Computed values

orthorhombic SmTmS3 (space group Pnma) was studied in r2SCAN shifted to the HSE06 gap, where its refractive index in the long-wavelength limit equals 2.64, its optical permittivity ε_opt equals 6.97, its refractive index at 589 nm equals 2.85, its optical anisotropy Δn in the long-wavelength limit equals 0.036, its 589 nm birefringence equals 0.029 and its energy at which direct absorption first reaches 1 per micrometre equals 2.02 eV.